amorphous In-Ga-Zn oxide (In:Ga:Zn = 2:1:3), In atom (bonded to 5 O at 2.08 to 2.16 Å), defect-free, quenched sample 2 / HSE06 on r²SCAN geometries (remark: such values missed their lab check, which had only other elements; a learned potential made the glass) / ¹¹⁵In NMR quadrupolar coupling parameter C_Q: 163 MHz